First-principles data

Li3NbS2Se2 (space group Cmm2) by HSE06 hybrid DFT -> longest distance from Nb to its first shell of neighbours 2.391 Å